{"formula": "amorphous multicomponent oxide with In, Ga and Zn cations in a mole ratio of 3:2:1", "case": "Ga atom (bonded to 4 O at 1.79 to 1.90 Å) (the lower in coupling of 2 such), quenched structure 1, no defects", "xc": "r2SCAN with semicore states", "remark": "such values missed their lab check; a learned potential made the glass", "⁷¹Ga C_Q [MHz]": -20.6}
{"formula": "gas-phase dissociation AlCl2(OtBu) → AlCl(OtBu) + Cl", "xc": "PBE0-D3(BJ)//ωB97X-D3(BJ)", "remark": "not checked against measurements", "BDE at 0 K [eV]": 4.90}
{"formula": "gas-phase DEA process e⁻ + Ga(NH2) → Ga + NH2⁻", "xc": "r2SCAN-D4//ωB97X-D3(BJ)", "remark": "not checked against measurements", "thermodynamic threshold (T = 0 K) [eV]": 3.04}
{"formula": "cubic Ir", "sg": "Fm-3m", "case": "vacancy-assisted W migration, substitutional on the Ir site, paired with V_Ir", "xc": "r2SCAN", "remark": "not checked against measurements", "activation energy for migration in three dimensions [eV]": 3.09, "maximum saddle-point energy of the dopant-moving jumps, with the lowest dopant–vacancy pair as zero [eV]": 3.09, "impurity–vacancy binding energy (positive if attractive) [eV]": -0.10}
{"formula": "bare TiN (100) substrate", "case": "C atom (bonded to 3 H and N; one of 8 alike) of intact adsorbed Hf(NMe2)4, adsorbed at an areal density of 0.86/nm²", "xc": "r2SCAN ΔSCF on r2SCAN+rVV10 geometries", "remark": "its lab check passed, but had no case like this; the hole is probably overscreened in this small cell", "Fermi-referenced C 1s XPS binding energy calibrated to a single measured peak [eV]": 286.67}
{"formula": "AlN", "case": "Li substitutional on Al neighboring a N-site vacancy (LiAl–VN), global-minimum configuration found for each charge state", "xc": "HSE06", "remark": "not checked against measurements", "defect level E(+1/0) − E_v, hydrostatic strain with ΔV/V₀ = -1.5% [eV]": 1.793, "defect level E(+1/0) − E_v, hydrostatic strain with ΔV/V₀ = +1.5% [eV]": 1.954, "defect level E(+1/0) − E_v, (001) biaxial strain of -2% [eV]": 1.838, "defect level E(+1/0) − E_v, (001) biaxial strain of +2% [eV]": 1.900, "defect level E(+1/0) − E_v in the most stable orientation, uniaxially stressed along [100] to -1% strain [eV]": 1.876, "defect level E(+1/0) − E_v in the most stable orientation, uniaxially stressed along [100] to +1% strain [eV]": 1.889}
{"formula": "quartz (SiO2)", "sg": "P3_221", "case": "C substitutional on Si neighboring an O-site vacancy (CSi–VO), charge -1, spin 1/2, about C1 symmetry, nucleus: Si with 5 O at 1.64 to 1.88 Å, 2.79 Å from the atom with the most spin", "xc": "r2SCAN on HSE06 geometries", "remark": "the isotropic part lacks core polarization", "isotropic HFCC of ²⁹Si [MHz]": -80.9, "²⁹Si dipolar hyperfine coupling T (A∥ = a_iso + 2T) [MHz]": -3.95}
{"formula": "bare RuAl(110)", "case": "intact adsorbed tricarbonyl(1,3-cyclohexadiene)ruthenium, coverage 1.00 per nm²", "xc": "r2SCAN on r2SCAN+rVV10 geometries", "Φ_(surface+adsorbate) [eV]": 4.26}
{"formula": "hydrogen-passivated silicon (001) surface with 2×1 periodicity", "case": "reaction Si3H8(g) + H* → SiH3* + Si2H6(g) (exchange with a surface group; the molecule's Si atom gives one of its own H atoms to the leaving group, and takes the surface's) at a surface Ge atom next to Si, surface supercell of 2.36 nm²", "xc": "transition-state theory on r2SCAN+rVV10", "remark": "not checked against measurements", "log10 r (r in s⁻¹ per free site), from the gas phase at 1 Torr and 400 °C": -9.5, "log10 r (r in s⁻¹ per free site), from the gas phase at 1 Torr and 600 °C": -7.0, "log10 r (r in s⁻¹ per free site), from the gas phase at 1 Torr and 800 °C": -5.5, "log10 r (r in s⁻¹ per free site), from the gas phase at 1 Torr and 1000 °C": -4.3, "common logarithm of the rate constant in s⁻¹ for the adsorbed reactant to cross the barrier at 400 °C": -0.3, "common logarithm of the rate constant in s⁻¹ for the adsorbed reactant to cross the barrier at 600 °C": 2.6}
{"formula": "InGaZnO4 in a low-density amorphous state at 5.24 g/cm³", "case": "O atom (bonded to 2 In, 1 Ga and 1 Zn; 2.76 Å from the defect) at an O vacancy (charge +2; the missing O was bonded to 1 In, 1 Ga and 2 Zn; nearest metals In at 2.3 Å, Zn at 2.4 Å, Zn at 2.5 Å, Ga at 2.8 Å and Zn at 3.4 Å)", "xc": "r2SCAN", "remark": "such values missed their lab check; a learned potential made the glass", "¹⁷O C_Q [MHz]": -2.89, "η_Q": 0.68}
{"formula": "the gas-phase reaction SiHF3 → SiHF2 + F", "xc": "r2SCAN-D4//PBE0-D3(BJ)", "bond dissociation enthalpy at 298 K [kJ mol⁻¹]": 663.3}
{"formula": "gas-phase ligand exchange Ru(acac)2(CO)2 + Si2H6 → RuH(acac)(CO)2 + CH3C(O)CHC(CH3)OSiH2SiH3", "case": "acac: acetylacetonate", "xc": "PW6B95-D3(BJ)//ωB97X-D3(BJ)", "remark": "not checked against measurements", "enthalpy change from reactants to products at 298 K [kJ mol⁻¹]": 21.7}